{"formula": "Zn₂ScPd₂", "sg": "No. 12", "xc": "MACE-MPA-0 (machine-learned potential)", "cell volume per atom [Å^3/atom]": 16.4}
{"formula": "YAuP2", "sg": "I-4m2", "xc": "LDA", "cell volume per atom [Å^3/atom]": 19.0}
{"formula": "LaAuInGa₂", "sg": "No. 44", "xc": "PBEsol", "bulk resistivity at room temperature [μΩ·cm]": 25.0}
{"formula": "Sc₃Pt₂Au", "sg": "No. 123", "xc": "PBEsol", "K0 [GPa]": 138}
{"formula": "Sc₅Co₄Ni", "sg": "No. 123", "xc": "r2SCAN", "cell parameter a [Å]": 3.151, "cell length c [Å]": 15.62, "density [g cm⁻³]": 5.558, "average nearest-neighbor distance ⟨dNN⟩ [Å]": 2.706}
{"formula": "Mo₅Pt₃", "sg": "No. 65", "xc": "r2SCAN", "density [g cm⁻³]": 14.47, "average nearest-neighbor distance ⟨dNN⟩ [Å]": 2.752, "cell parameter a [Å]": 7.815, "b-axis lattice constant [Å]": 8.035, "cell length c [Å]": 3.891, "average first-shell bond length around the Mo site [Å]": 2.783}
{"formula": "TeS₂", "sg": "No. 43", "xc": "PBEsol", "remark": "without LO-TO splitting", "ω_max(Γ) [cm⁻¹]": 335}
{"formula": "CdGeAsSb", "sg": "No. 9", "case": "(100) plane strained biaxially by +1%", "xc": "r2SCAN", "strain energy [meV per atom]": 1.893, "mean in-plane stress (negative in compression) [GPa]": 1.059}
{"formula": "MgTiN2", "sg": "Pmmn", "xc": "TASK", "remark": "doubtful", "average electron effective mass [m_0]": 0.45}
{"formula": "Rh₃Pt", "sg": "No. 221", "xc": "HSE06", "density of states within about 0.2 eV of the Fermi energy [states/eV per atom]": 1.012, "average Fermi velocity [10⁵ m/s]": 5.456}
{"formula": "PbBiO₂F", "sg": "No. 11", "case": "uniaxial [001] strain of +1.5%, laterally clamped", "xc": "r2SCAN", "wavenumber of the lowest-lying optical phonon at the Brillouin zone centre (negative if imaginary) [cm⁻¹]": 39.93, "average ε∞": 4.574, "static refractive index n(0) averaged over directions": 2.139}
{"formula": "MnCo₂Pt", "sg": "No. 123", "xc": "r2SCAN", "wavenumber of the lowest-lying optical phonon at the Brillouin zone centre (negative if imaginary) [cm⁻¹]": 139.7}
{"formula": "Ga₃AlAs₃Sb", "sg": "No. 160", "case": "[0001], [11̄00] shear strain component = +2.4%", "xc": "r2SCANh", "theoretical Eg (direct) [eV]": 0.780}
{"formula": "Ta₂PtAl₃", "sg": "No. 194", "case": "keeping the Ta₂NiAl₃ lattice", "xc": "r2SCAN", "average nearest-neighbor distance ⟨dNN⟩ [Å]": 2.576, "average Pt-site bond length (6 nearest neighbors) [Å]": 2.470}
{"formula": "AlGa₃AsSb₃", "sg": "No. 25", "xc": "HSE06", "highest zone-center phonon frequency of the computed cell [cm⁻¹]": 338.5, "alloy formation enthalpy from the Pmm2 parent compounds Ga₄AsSb₃ and Al₄AsSb₃ [meV per atom]": -6.354}
{"formula": "Ti₄Zr₄Bi₃Sb", "sg": "No. 38", "xc": "PBEsol", "cell volume per atom [Å^3/atom]": 21.2}